Calculated properties

| Crystal | Space group | Functional | Result | lab value |
|---|---|---|---|---|
| ordered Ga<sub>0.2</sub>Al<sub>0.8</sub>Sb | #44 | r²SCAN+rVV10 | crystal density 4.50 g/cm³; E<sub>hull</sub> (compound itself excluded from the hull) 2 meV/atom; cohesive energy 3.42 eV atom⁻¹ | - |
| Ca1 Na2 S4 Sn1 | #82 | DFT-r2SCAN | crystal density 2.41 g/cm³; E<sub>hull</sub> (compound itself excluded from the hull) 113 meV/atom; cohesive energy 3.68 eV atom⁻¹ | - |
| Cu2 Ni5 V1 | #139 | DFT-r2SCAN | crystal density 9.00 g/cm³; E<sub>hull</sub> (compound itself excluded from the hull) 21 meV/atom; cohesive energy 4.56 eV atom⁻¹; total density of states (TDOS) at E<sub>F</sub> 0.52 per eV per atom | - |
| Ca2AuSn | P4/mmm | DFT-r2SCAN | crystal density 6.39 g/cm³; E<sub>hull</sub> (compound itself excluded from the hull) 33 meV/atom; total density of states (TDOS) at E<sub>F</sub> 0.42 per eV per atom | - |
| Ca1 Hf15 O31 | #1 | DFT-r2SCAN | crystal density 9.88 g/cm³; E<sub>hull</sub> (compound itself excluded from the hull) 75 meV/atom; cohesive energy 7.66 eV atom⁻¹ | - |
| Tl2201 | #139 | DFT-r2SCAN | crystal density 7.95 g/cm³; E<sub>hull</sub> (compound itself excluded from the hull) 0 meV/atom; cohesive energy 4.25 eV atom⁻¹; total density of states (TDOS) at E<sub>F</sub> 0.06 per eV per atom | density 8.06 g/cm³ |
| FGT | #194 | r²SCAN+rVV10 | crystal density 7.04 g/cm³; E<sub>hull</sub> (compound itself excluded from the hull) 20 meV/atom; cohesive energy 4.04 eV atom⁻¹; total density of states (TDOS) at E<sub>F</sub> 0.38 per eV per atom | density 7.3 g/cm³ (hexagonal, calculated from X-ray cell) |
| body-centered tetragonal lithium nitridoborate | - | DFT-r2SCAN | crystal density 1.79 g/cm³; E<sub>hull</sub> (compound itself excluded from the hull) -200 meV/atom; cohesive energy 4.37 eV atom⁻¹ | Li3BN2 (α, tetragonal, P42212): density 1.75 g/cm³ (experimental density) |